Relaxed structures from a DFT study of Bi on Si's site next to Pt on Si's site in Si (Fd-3m)

They can include metastable forms and reference structures, such as a clean host or a free molecule. Learned potentials proposed many of the starting structures, and made any amorphous part.

A periodic cell (BiPtSi254, charge +1), relaxed in r2SCAN:
256
Lattice="-10.8885 10.8885 10.8885 10.8885 -10.8885 10.8885 10.8885 10.8885 -10.8885" pbc="T T T"
Si 10.884 10.884 -10.885
Si 10.887 8.165 -8.167
Si 9.528 6.81 -6.803
Si 6.806 9.528 -6.804
Si 12.248 9.524 -6.808
Si 9.527 12.246 -6.81
Si 8.16 13.607 -5.456
Si 5.44 5.45 -5.442
Si 10.886 5.452 -5.437
Si 8.168 8.168 -5.442
Si 13.61 8.163 -5.448
Si 5.45 16.315 -5.435
Si 4.086 4.106 -4.057
Si 9.526 4.088 -4.082
Si 6.807 6.809 -4.08
Si 12.253 6.816 -4.074
Si 4.085 9.528 -4.079
Si 9.531 9.533 -4.082
Si 6.797 12.252 -4.093
Si 4.078 14.959 -4.076
Si 5.447 2.726 -2.712
Si 10.887 2.722 -2.723
Si 8.168 5.45 -2.719
Si 13.61 5.429 -2.737
Si 2.722 5.46 -2.706
Si 5.45 8.171 -2.717
Si 10.888 8.185 -2.706
Si 2.721 10.887 -2.72
Si 8.156 10.892 -2.739
Si 5.441 13.604 -2.723
Si 2.725 16.28 -2.669
Si 4.084 1.366 -1.353
Si 20.415 1.359 -1.358
Si 1.361 4.087 -1.358
Si 6.81 4.09 -1.354
Si 12.25 4.08 -1.364
Si 17.698 4.077 -1.367
Si 4.088 6.818 -1.352
Si 9.535 6.812 -1.355
Si 14.973 6.781 -1.384
Si 6.816 9.536 -1.357
Si 4.083 12.245 -1.358
Si 6.792 14.98 -1.37
Si 1.356 20.409 -1.351
Si 9.544 1.364 -1.343
Si 1.354 14.939 -1.328
Si 4.079 17.686 -1.349
Si 5.442 0.003 0.005
Si 10.898 0 0.01
Si 16.325 0.001 0.006
Si 2.723 2.728 0.003
Si 8.168 2.722 0.003
Si 13.611 2.719 -0.005
Si 19.056 2.719 0.001
Si -0.002 5.446 0
Si 10.89 5.44 0.001
Si 16.335 5.435 -0.004
Si 5.454 5.457 0.003
Si 13.603 8.132 -0.024
Si 2.722 8.172 0.004
Si 8.194 8.189 0.004
Si 5.447 10.889 0.001
Si 2.724 13.593 0.017
Si 8.149 13.624 -0.015
Si -0.004 16.326 0.007
Si 5.441 16.333 0.006
Si 2.719 19.05 0.007
Si 4.081 -1.362 1.362
Si 9.528 -1.357 1.364
Si 14.967 -1.359 1.365
Si 1.366 1.355 1.361
Si 6.805 1.362 1.364
Si 12.254 1.361 1.367
Si 17.693 1.359 1.36
Si -1.346 4.067 1.358
Si 4.088 4.091 1.362
Si 9.527 4.08 1.363
Si 14.972 4.075 1.356
Si 1.361 6.808 1.359
Si 6.821 6.82 1.365
Si 12.254 6.791 1.371
Si 4.085 9.531 1.361
Si 9.572 9.574 1.371
Si 1.357 12.244 1.367
Si 6.808 12.254 1.356
Si 4.083 14.968 1.366
Si 1.358 17.689 1.365
Si 5.44 -2.72 2.724
Si 10.889 -2.717 2.723
Si 16.33 -2.72 2.724
Si 2.722 -0.005 2.722
Si 8.165 0.001 2.724
Si 13.61 0 2.727
Si 19.053 -0.002 2.721
Si 0.009 2.712 2.722
Si 5.437 2.717 2.72
Si 10.884 2.719 2.726
Si 16.33 2.717 2.719
Si -2.698 5.416 2.724
Si 2.723 5.448 2.718
Si 8.15 5.425 2.722
Si 13.611 5.426 2.727
Si 10.856 8.121 2.727
Si -0.001 8.17 2.716
Si 5.448 8.17 2.72
Si -2.718 10.888 2.723
Si 2.724 10.894 2.717
Si 8.166 10.891 2.72
Si -0.003 13.614 2.725
Si 5.447 13.609 2.722
Si -2.722 16.34 2.723
Si 2.721 16.33 2.724
Si 14.97 -4.077 4.085
Si 6.806 -1.363 4.082
Si 12.248 -1.359 4.087
Si 4.079 1.357 4.08
Si 9.52 1.359 4.09
Si 14.969 1.36 4.084
Si 1.363 4.085 4.076
Si 6.793 4.072 4.083
Si 12.244 4.074 4.09
Si 17.692 4.075 4.077
Si -1.359 6.807 4.074
Si 4.083 6.81 4.078
Si 9.497 6.772 4.092
Si 14.973 6.774 4.094
Si -4.065 9.522 4.089
Si 1.357 9.545 4.066
Si 6.806 9.527 4.083
Si 4.085 12.249 4.08
Si -1.363 12.255 4.085
Si 1.36 14.976 4.088
Si 4.086 17.689 4.082
Si 12.101 9.268 4.344
Si 8.168 -2.726 5.442
Si 13.61 -2.72 5.447
Si 0 -0.001 5.438
Si 5.442 -0.002 5.441
Si 10.887 0 5.445
Si 16.328 -0.002 5.44
Si 2.722 2.724 5.436
Si 13.607 2.716 5.448
Si 5.443 5.445 5.438
Si 0.002 5.454 5.429
Si 2.725 8.197 5.413
Si 8.159 8.163 5.448
Si -0.001 10.895 5.44
Si 5.447 10.891 5.441
Si -2.727 13.613 5.445
Si 2.722 13.607 5.439
Si 8.154 2.719 5.452
Si 10.884 5.43 5.455
Si -2.713 8.161 5.45
Si -5.378 10.862 5.52
Si 10.855 10.883 5.492
Si 13.635 8.047 5.564
Si 6.807 -4.087 6.801
Si 12.253 -4.093 6.795
Si 4.082 -1.364 6.797
Si 9.528 -1.364 6.801
Si 1.354 1.369 6.792
Si 6.788 1.357 6.814
Si 12.246 1.357 6.81
Si -1.376 4.098 6.777
Si 4.077 4.09 6.795
Si 9.518 4.073 6.813
Si -4.086 6.806 6.805
Si 6.798 6.802 6.808
Si 1.355 6.855 6.756
Si -6.804 9.516 6.837
Si -1.358 9.537 6.804
Si 4.083 9.533 6.801
Si 9.497 9.518 6.84
Si 6.82 12.245 6.792
Si 1.361 12.252 6.803
Si 4.088 14.963 6.793
Si 12.241 6.726 6.885
Si -4.043 12.255 6.853
Si 2.718 0.006 8.148
Si -0.014 2.748 8.126
Si 2.728 5.521 8.089
Si 10.89 -8.167 8.171
Si 8.168 -5.447 8.161
Si 5.44 -2.724 8.16
Si 10.886 -2.729 8.158
Si 8.166 -0.001 8.159
Si 5.421 2.729 8.176
Si 10.884 2.715 8.173
Si -2.725 5.448 8.162
Si 8.158 5.441 8.17
Si -5.439 8.157 8.184
Si 0.002 8.181 8.157
Si 5.443 8.172 8.165
Si 10.884 8.155 8.182
Si -8.165 10.884 8.186
Si -2.696 10.887 8.196
Si 2.723 10.892 8.162
Si 8.15 10.889 8.187
Si 5.453 13.608 8.155
Si 1.323 4.208 9.401
Si 9.526 -4.084 9.523
Si 6.804 -1.358 9.514
Si 12.249 -1.366 9.523
Si 1.377 -1.321 9.549
Si -1.381 1.4 9.49
Si 4.025 1.371 9.541
Si 9.52 1.356 9.529
Si 6.793 4.079 9.531
Si -1.375 6.832 9.513
Si 4.076 6.814 9.52
Si 9.517 6.797 9.538
Si -4.084 9.533 9.536
Si 1.363 9.533 9.525
Si 6.792 9.527 9.539
Si 4.088 12.248 9.52
Si 2.585 2.853 10.752
Si 8.161 -2.722 10.886
Si 5.443 0.02 10.871
Si 10.886 -0.003 10.885
Si -0.006 0.109 10.863
Si 8.16 2.721 10.89
Si 5.419 5.432 10.881
Si -0.013 5.482 10.862
Si -2.727 8.177 10.892
Si 2.722 8.174 10.886
Si 8.153 8.158 10.892
Si 4.241 -1.533 12.147
Pt 1.387 1.465 12.144
Si 6.844 -4.129 12.245
Si 9.525 -1.362 12.244
Si -1.378 4.115 12.211
Si 4.022 4.065 12.239
Si -4.089 6.813 12.247
Si 1.354 6.817 12.241
Si 6.804 1.357 12.254
Si 9.52 4.081 12.254
Si 6.787 6.795 12.253
Si 9.52 9.52 12.251
Si -0.005 2.742 13.506
Si 5.508 -2.794 13.637
Si 5.444 2.74 13.591
Si -2.73 5.458 13.606
Si 2.718 5.46 13.604
Bi 2.702 -0.129 13.748
Si -1.319 1.35 14.929
Si 1.378 4.06 14.934
Si -4.072 4.078 14.963
Si 6.804 4.097 14.969
Si -1.357 6.802 14.965
Si 4.246 1.465 15.149
Si -2.696 2.718 16.312
Si -5.438 5.439 16.328
Si 0 5.427 16.315
Si 2.716 2.746 16.37
Si 1.366 1.351 17.71
Si -1.354 4.076 17.688

A periodic cell (BiPtSi254, charge +1, net moment 2 μB), relaxed in r2SCAN:
256
Lattice="-10.8885 10.8885 10.8885 10.8885 -10.8885 10.8885 10.8885 10.8885 -10.8885" pbc="T T T"
Si 10.884 10.888 -10.886
Si 10.891 8.171 -8.168
Si 9.536 6.817 -6.802
Si 9.524 12.247 -6.809
Si 8.162 13.609 -5.451
Si 5.445 5.448 -5.444
Si 16.326 5.444 -5.445
Si 10.889 5.455 -5.436
Si 8.168 8.17 -5.442
Si 5.447 16.328 -5.442
Si 4.087 4.107 -4.059
Si 9.533 4.091 -4.077
Si 6.807 6.81 -4.081
Si 12.252 6.821 -4.073
Si 9.529 9.537 -4.081
Si 6.795 12.254 -4.093
Si 5.448 2.726 -2.714
Si 10.889 2.723 -2.719
Si 16.316 2.723 -2.71
Si 13.606 5.433 -2.735
Si 2.721 5.458 -2.708
Si 8.17 5.453 -2.718
Si 5.446 8.17 -2.721
Si 10.89 8.192 -2.706
Si 8.152 10.892 -2.735
Si 5.436 13.609 -2.727
Si 2.723 16.312 -2.702
Si 4.089 1.364 -1.354
Si 14.962 1.357 -1.353
Si 20.412 1.359 -1.357
Si 1.364 4.083 -1.358
Si 6.811 4.091 -1.356
Si 12.249 4.084 -1.36
Si 17.693 4.079 -1.362
Si 4.086 6.816 -1.353
Si 9.533 6.82 -1.354
Si 14.976 6.784 -1.388
Si 6.806 9.536 -1.36
Si 4.079 12.247 -1.364
Si 1.358 14.959 -1.35
Si 6.787 14.979 -1.37
Si 4.077 17.694 -1.357
Si 1.357 20.414 -1.354
Si 9.541 1.363 -1.347
Si 5.447 -0.001 0.003
Si 10.895 -0.004 0.008
Si 16.323 -0.002 0.008
Si 2.725 2.725 0.002
Si 8.168 2.722 0.001
Si 13.606 2.722 0.002
Si 19.052 2.72 0.003
Si 0.002 5.441 0.001
Si 10.888 5.447 0
Si 16.333 5.44 -0.001
Si 5.449 5.453 0.001
Si 13.603 8.136 -0.036
Si 2.72 8.17 0.003
Si 8.177 8.187 0.002
Si 0.003 10.887 -0.005
Si 5.438 10.89 -0.001
Si 2.722 13.603 0.004
Si 8.139 13.623 -0.006
Si 0.001 16.33 0.003
Si 5.435 16.336 0.001
Si 2.719 19.055 0.003
Si 4.078 -1.356 1.36
Si 14.967 -1.366 1.364
Si 20.411 -1.364 1.363
Si 1.363 1.359 1.361
Si 6.808 1.361 1.361
Si 12.253 1.359 1.364
Si 17.691 1.358 1.362
Si -1.351 4.07 1.358
Si 4.088 4.088 1.362
Si 9.527 4.084 1.36
Si 14.972 4.08 1.358
Si 1.362 6.804 1.36
Si 6.811 6.818 1.364
Si 12.253 6.801 1.366
Si -1.354 9.525 1.357
Si 4.079 9.53 1.361
Si 9.539 9.57 1.376
Si 1.36 12.248 1.363
Si 6.793 12.253 1.36
Si -1.358 14.972 1.364
Si 4.078 14.971 1.361
Si 1.359 17.693 1.363
Si 5.434 -2.714 2.722
Si 2.721 0.001 2.721
Si 8.169 -0.002 2.719
Si 13.611 -0.004 2.723
Si 19.05 -0.003 2.722
Si 0.004 2.715 2.722
Si 5.441 2.718 2.718
Si 10.89 2.722 2.717
Si 16.33 2.72 2.721
Si -2.702 5.424 2.724
Si 2.721 5.443 2.72
Si 8.152 5.432 2.717
Si 13.61 5.436 2.722
Si 10.85 8.134 2.716
Si 0.003 8.166 2.72
Si 5.437 8.165 2.721
Si -2.706 10.889 2.723
Si 2.721 10.89 2.721
Si 8.14 10.89 2.732
Si 0.002 13.614 2.726
Si 5.436 13.611 2.724
Si -2.707 16.348 2.721
Si 2.719 16.332 2.722
Si 1.361 -1.358 4.081
Si 6.807 -1.364 4.078
Si 12.252 -1.367 4.079
Si 17.691 -1.365 4.083
Si 4.083 1.359 4.079
Si 9.535 1.357 4.074
Si 14.969 1.36 4.081
Si 1.361 4.082 4.079
Si 6.798 4.075 4.08
Si 12.246 4.08 4.083
Si 17.692 4.08 4.078
Si -1.357 6.805 4.078
Si 4.079 6.804 4.08
Si 9.499 6.782 4.089
Si 14.971 6.794 4.082
Si -4.063 9.528 4.084
Si 1.36 9.532 4.078
Si 6.789 9.522 4.089
Si 4.078 12.248 4.083
Si 9.469 12.237 4.127
Si -1.354 12.253 4.089
Si -4.058 14.996 4.087
Si 1.361 14.978 4.089
Si 6.795 14.972 4.084
Si 4.08 17.693 4.081
Si 12.109 9.377 4.245
Si 2.721 -2.722 5.439
Si 8.168 -2.724 5.441
Si 13.611 -2.73 5.439
Si -0.001 0.002 5.44
Si 5.449 0 5.436
Si 10.896 -0.002 5.435
Si 16.327 -0.004 5.439
Si 2.724 2.723 5.437
Si 8.179 2.723 5.428
Si 13.608 2.72 5.442
Si 0.001 5.447 5.437
Si 5.443 5.444 5.438
Si 10.887 5.44 5.445
Si -2.714 8.161 5.449
Si 2.722 8.175 5.433
Si 8.156 8.165 5.447
Si 0.003 10.888 5.447
Si 5.434 10.888 5.45
Si -2.714 13.615 5.449
Si 2.718 13.607 5.442
Si 13.626 8.118 5.499
Si -5.388 10.87 5.501
Si 10.842 10.895 5.497
Si 8.129 13.617 5.477
Si 9.524 -6.809 6.809
Si 6.808 -4.088 6.799
Si 12.252 -4.094 6.796
Si 4.088 -1.365 6.792
Si 9.54 -1.366 6.791
Si 14.971 -1.365 6.802
Si 1.359 1.366 6.795
Si 6.827 1.356 6.78
Si 12.25 1.358 6.802
Si -1.369 4.089 6.79
Si 4.084 4.084 6.796
Si 9.527 4.079 6.805
Si 14.966 4.08 6.803
Si -4.084 6.805 6.805
Si 1.357 6.821 6.786
Si 6.799 6.801 6.808
Si 12.241 6.774 6.839
Si -6.805 9.528 6.825
Si -1.356 9.527 6.809
Si 4.076 9.525 6.808
Si 9.494 9.517 6.84
Si 1.361 12.249 6.808
Si 6.78 12.244 6.826
Si -4.047 12.258 6.842
Si 4.079 14.964 6.799
Si 2.73 0.004 8.145
Si 8.188 0.001 8.144
Si -0.005 2.734 8.143
Si 5.479 2.73 8.129
Si 2.726 5.469 8.134
Si 10.885 -8.165 8.173
Si 8.165 -5.444 8.168
Si 5.447 -2.723 8.157
Si 10.89 -2.73 8.157
Si 13.609 -0.004 8.162
Si 10.891 2.72 8.164
Si -2.724 5.442 8.165
Si 8.169 5.445 8.164
Si -5.44 8.162 8.175
Si 0.001 8.163 8.167
Si 5.441 8.165 8.168
Si 10.885 8.162 8.178
Si -8.165 10.889 8.182
Si -2.7 10.884 8.189
Si 2.718 10.886 8.169
Si 8.144 10.89 8.188
Si 9.534 -4.089 9.524
Si 6.84 -1.371 9.495
Si 12.251 -1.366 9.521
Si 1.374 -1.311 9.55
Si -1.388 1.398 9.503
Si 4.13 1.351 9.47
Si 9.532 1.359 9.523
Si 1.353 4.113 9.48
Si 6.81 4.08 9.524
Si -1.362 6.801 9.527
Si 4.079 6.803 9.525
Si 9.524 6.801 9.534
Si -4.08 9.527 9.533
Si 1.36 9.524 9.529
Si 6.791 9.523 9.54
Si 2.758 2.74 10.748
Si 5.497 0.007 10.843
Si 8.178 -2.726 10.884
Si -0.023 0.085 10.881
Si 8.174 2.723 10.885
Si -0.002 5.436 10.886
Si 5.439 5.435 10.88
Si -2.722 8.163 10.89
Si 2.721 8.162 10.889
Si 8.16 8.162 10.89
Si 4.246 -1.511 12.11
Pt 1.225 1.621 12.103
Si 6.839 -4.115 12.242
Si -1.409 4.11 12.239
Si 4.063 4.061 12.238
Si -4.103 6.819 12.246
Si 1.355 6.8 12.244
Si -1.36 9.524 12.249
Si 6.823 1.356 12.251
Si 6.8 6.798 12.252
Si 5.499 -2.771 13.627
Bi 2.708 0.015 13.597
Si -0.14 2.725 13.632
Si 5.484 2.755 13.597
Si 2.711 5.428 13.598
Si -2.754 5.467 13.614
Si 0 8.162 13.609
Si 5.44 8.159 13.611
Si 1.351 4.051 14.941
Si -1.364 6.802 14.966
Si 4.077 6.792 14.965
Si 4.245 1.497 15.133
Si -0.008 5.429 16.321
Si 2.708 2.754 16.37
Si 1.362 1.355 17.711

A periodic cell (BiPtSi254, charge +1, net moment 2 μB), relaxed in HSE06:
256
Lattice="-10.8781 10.8781 10.8781 10.8781 -10.8781 10.8781 10.8781 10.8781 -10.8781" pbc="T T T"
Si 10.874 10.878 -10.875
Si 10.881 8.164 -8.159
Si 9.526 6.811 -6.795
Si 9.515 12.236 -6.802
Si 5.44 5.444 -5.438
Si 16.31 5.44 -5.439
Si 10.879 5.452 -5.43
Si 8.16 8.163 -5.436
Si 8.154 13.597 -5.446
Si 4.083 4.104 -4.056
Si 9.523 4.088 -4.073
Si 6.801 6.805 -4.077
Si 12.24 6.817 -4.068
Si 9.52 9.529 -4.076
Si 6.789 12.243 -4.088
Si 5.443 2.725 -2.712
Si 10.879 2.721 -2.716
Si 16.301 2.721 -2.707
Si 8.162 5.45 -2.715
Si 13.593 5.429 -2.732
Si 2.718 5.454 -2.705
Si 5.441 8.163 -2.717
Si 10.88 8.187 -2.701
Si 8.147 10.883 -2.73
Si 5.431 13.597 -2.724
Si 2.721 16.298 -2.7
Si 4.085 1.364 -1.352
Si 14.948 1.357 -1.352
Si 20.392 1.359 -1.355
Si 1.363 4.08 -1.357
Si 6.804 4.088 -1.355
Si 12.237 4.081 -1.359
Si 17.676 4.076 -1.36
Si 4.082 6.811 -1.352
Si 9.524 6.815 -1.353
Si 14.962 6.779 -1.386
Si 6.8 9.528 -1.358
Si 4.075 12.236 -1.363
Si 6.781 14.966 -1.368
Si 4.073 17.678 -1.356
Si 1.355 20.396 -1.352
Si 9.532 1.362 -1.346
Si 1.357 14.946 -1.349
Si 5.442 0 0.003
Si 10.885 -0.003 0.008
Si 16.308 -0.001 0.008
Si 2.723 2.723 0.003
Si 8.161 2.721 0.001
Si 13.593 2.72 0.003
Si 19.034 2.718 0.003
Si 0.002 5.437 0.001
Si 10.877 5.443 0
Si 16.317 5.436 -0.001
Si 5.446 5.45 0.001
Si 13.59 8.129 -0.036
Si 2.718 8.163 0.003
Si 8.172 8.184 0.003
Si 0.003 10.878 -0.004
Si 5.433 10.88 0
Si 2.719 13.591 0.005
Si 8.13 13.611 -0.005
Si 0.001 16.315 0.003
Si 5.43 16.321 0.002
Si 4.074 -1.354 1.359
Si 14.953 -1.364 1.364
Si 20.391 -1.362 1.362
Si 1.362 1.359 1.359
Si 6.802 1.36 1.36
Si 12.241 1.359 1.364
Si 17.674 1.358 1.361
Si -1.349 4.068 1.357
Si 4.085 4.086 1.36
Si 9.519 4.081 1.36
Si 14.958 4.077 1.357
Si 1.361 6.799 1.359
Si 6.807 6.814 1.363
Si 12.242 6.795 1.365
Si -1.352 9.517 1.356
Si 4.076 9.522 1.36
Si 9.533 9.566 1.377
Si 1.359 12.237 1.362
Si 6.786 12.243 1.359
Si -1.357 14.959 1.363
Si 4.074 14.958 1.36
Si 1.358 17.677 1.362
Si 5.429 -2.711 2.72
Si 2.718 0.002 2.719
Si 8.161 -0.001 2.717
Si 13.599 -0.003 2.721
Si 19.032 -0.003 2.719
Si 0.004 2.713 2.72
Si 5.437 2.716 2.716
Si 10.88 2.72 2.715
Si 16.315 2.718 2.718
Si -2.7 5.42 2.722
Si 2.719 5.439 2.717
Si 8.145 5.429 2.715
Si 13.598 5.431 2.72
Si 10.84 8.128 2.713
Si 0.003 8.159 2.718
Si 5.432 8.158 2.718
Si -2.703 10.879 2.721
Si 2.718 10.88 2.719
Si 8.131 10.88 2.73
Si 0.002 13.602 2.724
Si 5.43 13.6 2.722
Si -2.705 16.333 2.719
Si 2.717 16.318 2.72
Si 1.36 -1.356 4.077
Si 6.801 -1.362 4.074
Si 12.241 -1.365 4.076
Si 17.674 -1.363 4.08
Si 4.079 1.359 4.075
Si 9.526 1.357 4.07
Si 14.955 1.359 4.078
Si 1.359 4.079 4.075
Si 6.792 4.073 4.076
Si 12.235 4.077 4.08
Si 17.675 4.077 4.075
Si -1.356 6.8 4.074
Si 4.075 6.798 4.077
Si 9.491 6.778 4.085
Si 14.956 6.788 4.079
Si -4.059 9.52 4.081
Si 1.358 9.524 4.075
Si 6.782 9.513 4.086
Si -1.353 12.242 4.086
Si 4.074 12.237 4.08
Si 9.456 12.223 4.126
Si -4.055 14.982 4.084
Si 1.359 14.965 4.086
Si 6.789 14.959 4.081
Si 4.076 17.677 4.077
Si 12.099 9.371 4.24
Si 2.718 -2.719 5.434
Si 8.16 -2.721 5.436
Si 13.598 -2.727 5.435
Si -0.001 0.002 5.434
Si 5.444 0 5.43
Si 10.885 -0.001 5.43
Si 16.312 -0.003 5.435
Si 2.722 2.721 5.432
Si 8.171 2.721 5.423
Si 13.596 2.718 5.437
Si -5.437 5.435 5.442
Si 0.001 5.442 5.432
Si 5.439 5.44 5.433
Si 10.877 5.436 5.44
Si -2.711 8.155 5.444
Si 2.719 8.168 5.429
Si 8.148 8.158 5.442
Si 0.003 10.878 5.443
Si 5.428 10.879 5.445
Si -2.712 13.603 5.444
Si 2.715 13.595 5.438
Si 13.615 8.111 5.494
Si -5.383 10.86 5.495
Si 10.832 10.886 5.492
Si 8.121 13.606 5.473
Si 9.515 -6.802 6.803
Si 6.801 -4.083 6.793
Si 12.239 -4.09 6.789
Si 4.085 -1.364 6.785
Si 9.531 -1.364 6.785
Si 14.957 -1.363 6.796
Si 1.358 1.365 6.788
Si 6.821 1.355 6.774
Si 12.238 1.357 6.796
Si -1.368 4.087 6.783
Si 4.08 4.081 6.789
Si 9.518 4.076 6.798
Si 14.952 4.077 6.797
Si -4.08 6.8 6.799
Si 1.356 6.814 6.78
Si 6.792 6.795 6.802
Si 12.23 6.769 6.833
Si -6.798 9.521 6.819
Si -1.355 9.519 6.803
Si 4.073 9.517 6.802
Si 9.485 9.509 6.834
Si -4.044 12.247 6.835
Si 1.359 12.239 6.803
Si 6.773 12.233 6.82
Si 4.075 14.951 6.793
Si 5.442 -2.72 8.149
Si 10.88 -2.726 8.15
Si 2.728 0.004 8.135
Si 8.181 0.001 8.137
Si -0.005 2.732 8.134
Si 5.474 2.729 8.121
Si 2.724 5.464 8.127
Si 10.874 -8.157 8.166
Si 8.157 -5.438 8.161
Si 13.597 -0.003 8.154
Si 10.88 2.718 8.157
Si -2.722 5.438 8.157
Si 8.161 5.441 8.157
Si -5.435 8.155 8.167
Si 0.001 8.156 8.16
Si 5.436 8.158 8.161
Si 10.874 8.156 8.171
Si -8.158 10.879 8.176
Si -2.698 10.875 8.181
Si 2.716 10.877 8.162
Si 8.137 10.88 8.181
Si 9.525 -4.084 9.515
Si 6.833 -1.369 9.486
Si 12.239 -1.364 9.512
Si 1.374 -1.307 9.541
Si 4.127 1.347 9.457
Si -1.386 1.4 9.494
Si 9.523 1.359 9.515
Si 1.35 4.109 9.47
Si 6.804 4.077 9.515
Si -1.361 6.795 9.518
Si 4.075 6.797 9.516
Si 9.515 6.795 9.526
Si -4.076 9.519 9.524
Si 1.359 9.516 9.52
Si 6.785 9.515 9.532
Si 2.758 2.737 10.732
Si 5.492 0.009 10.833
Si 8.17 -2.723 10.875
Si -0.019 0.089 10.87
Si 8.166 2.722 10.875
Si -0.002 5.432 10.876
Si 5.432 5.428 10.87
Si -8.161 8.16 10.882
Si -2.719 8.156 10.88
Si 2.718 8.155 10.879
Si 8.151 8.154 10.881
Si 4.24 -1.507 12.1
Pt 1.233 1.62 12.103
Si 6.832 -4.11 12.23
Si 6.817 1.356 12.24
Si -1.409 4.107 12.226
Si 4.056 4.055 12.228
Si -4.098 6.814 12.235
Si 1.354 6.795 12.233
Si 6.792 6.791 12.24
Si -1.359 9.516 12.238
Si 5.494 -2.767 13.615
Bi 2.712 0.008 13.591
Si -0.147 2.725 13.626
Si 5.478 2.753 13.583
Si 2.708 5.424 13.585
Si -2.751 5.463 13.602
Si 0 8.155 13.597
Si 5.434 8.152 13.599
Si 1.349 4.049 14.927
Si -1.362 6.796 14.953
Si 4.073 6.786 14.951
Si 4.238 1.495 15.116
Si -0.008 5.424 16.306
Si 2.705 2.752 16.355
Si 1.361 1.355 17.695
